Calculated properties

* sp²-bonded amorphous BN, reaction B-N + NH3 → B-NH2 + H-N of one molecule with one B-N bond, FS of the reaction at a single 1.48 Å bond chosen for low E$_{TS}$, 3 N around the attacked B and 3 B around the leaving N, its other bonds at 102° and 143° to this one: r2SCAN+rVV10 (remark: the glass is a bond-switching model; other bonds change too) internuclear distance r between the attacked boron and the leaving nitrogen 3.46 angstrom, distance from the molecule-derived N to the attacked B site 1.40 angstrom, N(molecule)–H(transferred) distance 3.38 angstrom, separation between the departing nitrogen and the hydrogen being transferred 1.02 angstrom